Calculated properties

PW91 gives Al7 P3 Sb4 (No. 160) a mh* (harmonic average over directions) of 0.258 m_e.
MACE-MPA-0 (machine-learned potential) predicts that La2Cu2Ag intermetallic (No. 127) has a Hill-averaged shear modulus GH of 18.92 GPa, an E_Hill of 50.86 GPa, a single-crystal elastic constant C11 of 70.03 GPa, a single-crystal elastic constant C12 of 42.55 GPa, a single-crystal elastic constant C13 of 46.96 GPa and a single-crystal elastic constant C33 of 76.15 GPa.
In experiments on Si (diamond, Fd-3m), the highest zone-centre phonon is 520.2 cm⁻¹ (single crystal, 298 K, Raman scattering). GFN1-xTB (tight binding) predicts that Si (C2/m) (remark: without LO-TO splitting) has a top zone-centre optical mode of 464 1/cm.
r2SCAN predicts that FeB-type TiSi (+2% uniaxial strain along [100]) has a near-Fermi-level density of states (DOS, window half-width ≈ 0.2 eV) of 0.294 states/eV per atom.
rev-vdW-DF2 gives C5 Ge3 Si4 Sn4 (No. 156) (at 1.5 GPa) a near-Fermi-level density of states (DOS, window half-width ≈ 0.4 eV) of 0.156 states/eV per atom.
SevenNet-l3i5+D3(BJ) (machine-learned potential) predicts that AlYLu2O6 (aluminum yttrium lutetium oxide) (No. 155) has a volume per atom of 13.2 Å^3/atom.
PBEsol predicts that Sr3Ca3Au2Hg2 intermetallic (No. 38) has a d_max from Sr to its first coordination shell of 3.878 Å.
HSE06@PBE gives As1 Li1 N4 Na1 P1 (No. 82) a calculated band gap of 5.47 eV.
LAK gives KSnClI2 (P4/mmm) (at 4 GPa) a volume per atom of 37.5 Å^3/atom.
MACE-MPA-0+D3(BJ) (machine-learned potential) predicts that ZrHfO4 (zirconium hafnium oxide) (No. 14) (-1.5% uniaxial strain along [001]) has a min. optical phonon freq. at Γ (imag. as negative) of 84.13 1/cm.
PBE gives Er2Ni12P7 (erbium nickel phosphide) (No. 174) a formation energy per atom of -0.78 eV atom⁻¹.
When Ge (γ, tP12, P43212) is measured, the density is 5880 kg/m³ (metastable, decompressed from high pressure). When unstrained Ge (st12, P43212) is measured, a = 5.93, c = 6.98 Å. PBE gives Ge (P43212) (+2.4% uniaxial strain along [110]) an a-axis lattice constant of 6.064 Å, a c of 7.141 Å, a density ρ of 5.513 g/cm3, an avg. NN distance rNN of 2.531 Å, a minimum distance from Ge to its nearest neighbors of 2.528 Å and a d_max from Ge to its first coordination shell of 2.559 Å.